First-principles data

Calculations on ZrMo$_{2}$Mn$_{9}$ in Cm with r²SCAN yield a mean Bader basin volume (Zr) of 14.9 Å³, a mean Bader basin volume (Mo) of 17.2 Å³ and a mean Bader basin volume (Mn) of 13.4 Å³. Calculations on Ti$_{5}$Zn$_{2}$ in C2/m with r²SCAN yield a mean Bader basin volume (Ti) of 14.5 Å³ and a mean Bader basin volume (Zn) of 20.1 Å³. With r²SCAN, we obtain for Mg$_{2}$GaAl in C2/m a mean Bader basin volume (Mg) of 6.8 Å³, a mean Bader basin volume (Ga) of 31.8 Å³ and a mean Bader basin volume (Al) of 29.3 Å³. Calculations on Ac$_{2}$H$_{2}$TeS in P$\bar{3}$m1 with r²SCAN yield a mean Bader basin volume (Ac) of 24.2 Å³, a mean Bader basin volume (H) of 9.8 Å³, a mean Bader basin volume (Te) of 40.4 Å³ and a mean Bader basin volume (S) of 28.9 Å³. With r²SCAN, we obtain for MgNiRh$_{2}$N in P4/mmm a mean Bader basin volume (Mg) of 5.4 Å³, a mean Bader basin volume (Ni) of 12.1 Å³, a mean Bader basin volume (Rh) of 18.4 Å³ and a mean Bader basin volume (N) of 7.4 Å³. With r²SCAN, we obtain for Sc$_{4}$Cu$_{3}$Ag in P4/mmm a mean Bader basin volume (Sc) of 11.8 Å³, a mean Bader basin volume (Cu) of 22.7 Å³ and a mean Bader basin volume (Ag) of 26.5 Å³. With r²SCAN, we obtain for K$_{3}$NaP$_{2}$O$_{7}$ in C222$_{1}$ a mean Bader basin volume (K) of 20.1 Å³, a mean Bader basin volume (Na) of 8.9 Å³, a mean Bader basin volume (P) of 2.9 Å³ and a mean Bader basin volume (O) of 18.1 Å³. With r²SCAN, we obtain for La$_{2}$Cu$_{5}$Si$_{3}$ in Ibam a mean Bader basin volume (La) of 20.7 Å³, a mean Bader basin volume (Cu) of 15.1 Å³ and a mean Bader basin volume (Si) of 18.1 Å³. Calculations on Y$_{6}$Mg$_{2}$ON in Fm$\bar{3}$m with r²SCAN yield a mean Bader basin volume (Y) of 22.4 Å³, a mean Bader basin volume (Mg) of 32.4 Å³, a mean Bader basin volume (O) of 14.1 Å³ and a mean Bader basin volume (N) of 16.4 Å³. Calculations on LaRh2As in Cmcm with r²SCAN yield a mean Bader basin volume (La) of 20.7 Å³, a mean Bader basin volume (Rh) of 19.9 Å³ and a mean Bader basin volume (As) of 17.2 Å³. Calculations on CuRuO$_{3}$ in Im$\bar{3}$ with r2SCAN+U yield a mean Bader basin volume (Cu) of 9.8 Å³, a mean Bader basin volume (Ru) of 10.2 Å³ and a mean Bader basin volume (O) of 10.1 Å³. With r²SCAN, we obtain for NbWB in Cmcm a mean Bader basin volume (Nb) of 12.3 Å³, a mean Bader basin volume (W) of 17.0 Å³ and a mean Bader basin volume (B) of 9.4 Å³. Calculations on V12Sn3As in Pmmm with r²SCAN yield a mean Bader basin volume (V) of 12.5 Å³, a mean Bader basin volume (Sn) of 21.9 Å³ and a mean Bader basin volume (As) of 19.3 Å³. Calculations on (Br$_{5}$)(AsF$_{6}$) in C2/c with r2SCAN+rVV10 yield a mean Bader basin volume (As) of 5.0 Å³, a mean Bader basin volume (Br) of 31.6 Å³ and a mean Bader basin volume (F) of 15.4 Å³. With r²SCAN, we obtain for orthorhombic lithium hexafluoroaluminate a mean Bader basin volume (Li) of 2.9 Å³, a mean Bader basin volume (Al) of 3.0 Å³ and a mean Bader basin volume (F) of 13.7 Å³. With r2SCAN+rVV10, we obtain for RbKP3 in Fmmm a mean Bader basin volume (Rb) of 30.3 Å³, a mean Bader basin volume (K) of 21.5 Å³ and a mean Bader basin volume (P) of 32.0 Å³. With r²SCAN, we obtain for CaLa$_{2}$Al$_{2}$ in Cmmm a mean Bader basin volume (Ca) of 31.0 Å³, a mean Bader basin volume (La) of 32.8 Å³ and a mean Bader basin volume (Al) of 32.9 Å³. With r2SCAN+U, we obtain for TlMn$_{3}$(CO$_{3}$)$_{4}$ in R32 a mean Bader basin volume (Tl) of 20.6 Å³, a mean Bader basin volume (Mn) of 10.1 Å³, a mean Bader basin volume (C) of 3.1 Å³ and a mean Bader basin volume (O) of 13.7 Å³. Calculations on MoPd$_{6}$Cu in P4/mmm with r²SCAN yield a mean Bader basin volume (Mo) of 13.1 Å³, a mean Bader basin volume (Pd) of 15.2 Å³ and a mean Bader basin volume (Cu) of 11.7 Å³. Calculations on LaRhPF in P4/nmm with r²SCAN yield a mean Bader basin volume (La) of 19.6 Å³, a mean Bader basin volume (Rh) of 15.9 Å³, a mean Bader basin volume (P) of 19.2 Å³ and a mean Bader basin volume (F) of 12.8 Å³. Calculations on Tm$_{6}$Cu$_{16}$Al$_{7}$ in Fm$\bar{3}$m with r²SCAN yield a mean Bader basin volume (Tm) of 16.7 Å³, a mean Bader basin volume (Cu) of 17.2 Å³ and a mean Bader basin volume (Al) of 10.0 Å³. Calculations on BaGa$_{2}$Sn$_{2}$ in I4/mmm with r²SCAN yield a mean Bader basin volume (Ba) of 29.0 Å³, a mean Bader basin volume (Ga) of 24.0 Å³ and a mean Bader basin volume (Sn) of 30.7 Å³. With r²SCAN, we obtain for La$_{5}$InGa$_{4}$ in P4/mmm a mean Bader basin volume (La) of 25.1 Å³, a mean Bader basin volume (In) of 34.4 Å³ and a mean Bader basin volume (Ga) of 29.1 Å³. Calculations on PdAgAuBi in F$\bar{4}$3m with r²SCAN yield a mean Bader basin volume (Pd) of 18.5 Å³, a mean Bader basin volume (Ag) of 17.1 Å³, a mean Bader basin volume (Au) of 21.0 Å³ and a mean Bader basin volume (Bi) of 20.8 Å³. With r2SCAN+U, we obtain for Ag$_{2}$CuPtO$_{4}$ in P2/m a mean Bader basin volume (Ag) of 19.6 Å³, a mean Bader basin volume (Cu) of 11.0 Å³, a mean Bader basin volume (Pt) of 12.1 Å³ and a mean Bader basin volume (O) of 10.7 Å³. With r²SCAN, we obtain for Y$_{2}$AgIn$_{8}$ in P4/mmm a mean Bader basin volume (Y) of 17.5 Å³, a mean Bader basin volume (Ag) of 21.1 Å³ and a mean Bader basin volume (In) of 26.8 Å³. Calculations on Ni$_{3}$Pd$_{4}$Cu in C2/m with r²SCAN yield a mean Bader basin volume (Ni) of 10.9 Å³, a mean Bader basin volume (Pd) of 15.2 Å³ and a mean Bader basin volume (Cu) of 10.9 Å³. With r²SCAN, we obtain for KIrZnH$_{6}$ in P312 a mean Bader basin volume (K) of 22.3 Å³, a mean Bader basin volume (Ir) of 20.4 Å³, a mean Bader basin volume (Zn) of 12.8 Å³ and a mean Bader basin volume (H) of 8.2 Å³. With r2SCAN+rVV10, we obtain for K3CdCl5 in I4/mcm a mean Bader basin volume (K) of 21.1 Å³, a mean Bader basin volume (Cd) of 18.8 Å³ and a mean Bader basin volume (Cl) of 33.7 Å³. Calculations on Mg$_{4}$IrZn$_{2}$ in R$\bar{3}$m with r²SCAN yield a mean Bader basin volume (Mg) of 6.8 Å³, a mean Bader basin volume (Ir) of 34.2 Å³ and a mean Bader basin volume (Zn) of 31.6 Å³. Calculations on MgNb3O8 in Cm with r²SCAN yield a mean Bader basin volume (Mg) of 4.8 Å³, a mean Bader basin volume (Nb) of 9.8 Å³ and a mean Bader basin volume (O) of 15.3 Å³. With r²SCAN, we obtain for LaNiN in P4$_{2}$/mmc a mean Bader basin volume (La) of 20.3 Å³, a mean Bader basin volume (Ni) of 17.0 Å³ and a mean Bader basin volume (N) of 12.1 Å³.